Crystal	Symmetry	Case	experiment	Functional	Formation energy per atom [eV/atom]
cubic IrSn<sub>2</sub>	Fm-3m	-	-	PBE	-0.27
tetragonal HgWO<sub>4</sub>	I4<sub>1</sub>/amd	-	HgWO4 (C2/c): formation enthalpy = -1.62 eV/atom (298 K)	r2SCAN	-1.58
orthorhombic VOF	Pna2<sub>1</sub>	-	-	r2SCAN	-2.91
orthorhombic SrHgF<sub>4</sub>	Pmc2<sub>1</sub>	-	-	r²SCAN+rVV10	-2.96
infinite-layer SrFeO<sub>2</sub>	-	-	-	r²SCAN+U	-2.31
KLi2Be3P3	P21/m	-	-	r²SCAN+rVV10	-0.61
cubic Mn<sub>4</sub>Au<sub>5</sub>Sn<sub>4</sub>	P-43m	-	-	r2SCAN	-0.18
trigonal Li<sub>2</sub>HfAs<sub>2</sub>	P-3m1	-	-	r²SCAN+rVV10	-0.98
cubic Sc<sub>3</sub>CSb	Pm-3m	-	-	r2SCAN	-0.90
MnKO₂	P2₁/m, No. 11	-	-	HSE06	-1.80
rhombohedral GaVMoF<sub>6</sub>	R3m	-	-	r²SCAN+U	-2.56
monoclinic B<sub>2</sub>O<sub>2</sub>NH	P2<sub>1</sub>	-	-	HSE06	-1.73
rhombohedral Fr<sub>2</sub>Ac<sub>3</sub>SbPo<sub>4</sub>	R-3m	-	-	r²SCAN+rVV10	-1.49
triclinic BaBeSi<sub>2</sub>O<sub>6</sub>	P1	-	-	r2SCAN	-3.11
rhombohedral Cs<sub>2</sub>Zn<sub>3</sub>Al<sub>3</sub>P<sub>6</sub>	R32	nonmagnetic calculation	-	r2SCAN	-0.58
tetrataenite (FeNi)	-	-	-	PBE	-0.07